First-principles data

We ran PBEsol on the (110) surface of Ti2CrCo in P4/mmm (6.3 Å film) and found that its workfunction is 4.43 eV. We ran r2SCAN+SOC on the (001) surface of Pd8Ga2Ge in Immm (11.4 Å film) and found that its workfunction is 4.79 eV. When the (001) surface plane of Ca2Ni in No. 63 (11.9 Å thick) is calculated with r2SCAN, the workfunction is 2.69 eV. When the (110) surface of Pt4Au5 in I4/mmm (6.0 Å film) is calculated with r2SCAN+D3(BJ)-ATM+SOC, the workfunction is 5.65 eV. We ran r2SCAN on the (11-20) surface plane of SrAl2 in No. 191 (11.6 Å thick) and found that its workfunction is 3.79 eV. When the (100) surface of Co2PdSi2 in P4/mbm (9.9 Å film) is calculated with r2SCAN (remark: doubtful: the cells may be in different spin or electronic states, so their differences needn't come from the stated change), the workfunction is 4.82 eV. When the (100) surface plane of La4CoTe2 in No. 139 (7.3 Å thick) is calculated with PBEsol, the workfunction is 2.73 eV. When the (010) surface plane of Hf2Ti3Ge4 in No. 14 (13.7 Å thick) is calculated with r2SCAN+SOC, the workfunction is 3.44 eV. We ran PBEsol on the (110) surface plane of SrAuAg in No. 62 (4.0 Å thick) and found that its workfunction is 3.02 eV. We ran PBEsol on the (100) surface of BaUTe4 in C2/m (6.1 Å film) and found that its workfunction is 4.12 eV. When the (001) surface plane of YCoGe2 in No. 63 (6.1 Å thick) is calculated with HSE06 (remark: doubtful), the workfunction is 4.26 eV. When the (100) surface of V2Pd3 in Cmcm (13.5 Å film) is calculated with PBEsol, the workfunction is 4.60 eV. When a film with its surfaces parallel to the (010) planes of NbW2Mo (around 9 Å in thickness, indices relative to the ordered structure's axes) is calculated with r2SCAN, the workfunction is 4.62 eV. When the (010) surface plane of V5Ir in No. 65 (18.7 Å thick) is calculated with LDA, the workfunction is 4.43 eV. When the (001) surface of Sc2ZnN in Cmcm (8.8 Å film) is calculated with PBEsol, the workfunction is 3.48 eV. We ran HISS on the (100) surface of Ti3Au4Al in I4/mmm (6.6 Å film) (remark: doubtful) and found that its workfunction is 4.26 eV.